Calculated properties

LDA predicts that trigonal InSSbSe$_2$ (space group No. 156) has a calculated E$_g$ (direct) of 0.482 eV.

r2SCAN gives Cl substituting for O (next to 1 Nb) in ZrNbO4F (space group P2221) (1 in 16) an energy of substitution of 2.64 eV.

r2SCAN gives the (11$\bar{2}$0) surface plane of rhombohedral AsGaInN (space group No. 160) (3.7 Å thick layer) an electron affinity of 3.72 eV.

PBEsol predicts that the (1 0 0) surface plane of orthorhombic Sc$_2$Si$_3$ (space group No. 43) (4.5 Å thick layer) has a surface energy of 1.34 J m-2.

HSE06 gives the (10-10) surface of AuAg5 (space group P-62m) (12.9 Å film) a calculated bandgap energy of 0.00 eV.

r²SCAN+SOC predicts that a Ti-for-Ta substitution (8-fold site) in tetragonal MoTa (space group No. 139) (1 out of 16) has a mean density of states in a window of roughly ±0.4 eV centred on E$_F$ of 0.692 states/eV per atom.

HSE06 predicts that the (11$\bar{2}$0) surface plane of trigonal H$_2$SSeY$_2$ (space group No. 164) (7.5 Å thick layer) has a separation of the film's two opposite outermost atomic planes of 6.050 Å and a smallest interatomic separation of 2.031 Å.

SCAN predicts that the (010) surface of CaAs2 (space group P21/m) (7.5 Å film) (remark: doubtful: it includes the strain energy of another functional's geometry) has a surface energy of 0.72 J m-2.